DFT results

- Al(CH3)3 adsorbed on Al/Sc-terminated Al3Sc(111) precovered with 2.5 Me-amd per nm², 2.03 nm² cell, Me-amd: N,N'-dimethylacetamidinate: rev-vdW-DF2 (remark: the layer rearranges into a higher form than its reference, and a lower one may exist) shortest Al-Al bond length at the adsorbate/surface interface 2.81 angstrom, minimum adsorbate–surface Al–Sc distance 3.02 angstrom, minimum adsorbate–surface C–Sc distance 2.63 angstrom, longest Al-C bond length in the adsorbate 2.04 angstrom
- AlH2I adsorbed on Al-terminated NiAl(100): rev-vdW-DF2 shortest Al-Al bond length at the adsorbate/surface interface 2.51 angstrom, minimum adsorbate–surface Al–Ni distance 2.90 angstrom, minimum adsorbate–surface H–Al distance 1.69 angstrom, minimum adsorbate–surface I–Al distance 2.78 angstrom, r(Al–H) within the adsorbate 1.87 angstrom, r(Al–I) within the adsorbate 2.73 angstrom